compound & system & functional & remark & screening function at r = 1 Å & screening function at r = 1.1 Å & screening function at r = 1.2 Å & screening function at r = 1.3 Å & screening function at r = 1.4 Å & screening function at r = 1.5 Å \\
\hline
free pair of neutral strontium and technetium atoms & lowest state found, V(r)/(Z_1Z_2e²/4πε_0r) & scalar-relativistic r2SCAN & not checked against measurements; r2SCAN's free Tc atom has a configuration that isn't the lowest in CCSD(T) & 0.00817 & 0.00563 & 0.00388 & 0.00266 & 0.00178 & 0.00116 \\